With r²SCAN, we obtain for C on Si's site next to interstitial H in beta-Si3N4 in P63/m (charge +1, C1 symmetry, local vibrational mode: the 4th highest of 5, shared by the defect's C and H) a share of the mode's kinetic energy (on the defect's C) of 0.37, a share of the mode's kinetic energy (on the defect's H) of 0.24, a share of the mode's kinetic energy (on an N 1.00 Å from the defect's H) of 0.10, a share of the mode's kinetic energy (on an N 1.40 Å from the defect's C) of 0.07, a share of the mode's kinetic energy (on an N 1.37 Å from the defect's C) of 0.05 and a share of the mode's kinetic energy (on an N 1.41 Å from the defect's C) of 0.04.
Calculations on one W adatom on W(110) with substitutional Pd at x = 0.25 in the first atomic layer with r²SCAN+rVV10 (remark: this method missed its lab check on metal adatoms; the added element's arrangement is assumed) yield an adsorption energy from the free atom (negative if bound) of -6.734 eV.